alpha-quartz SiO2 (space group P3221), Ge on Si's site next to Mg on Si's site, charge -1, spin 1/2, about C1 symmetry, nucleus: Mg with 4 O at 1.83 to 1.97 Å, part of the defect, 1.97 Å from the atom with the most spin by PBEsol on HSE06 geometries (remark: HSE06, which gave the structure, may spread the hole too far) → ²⁵Mg NQCC 15.7 MHz, Voronoi spin population of the atom -0.006 electrons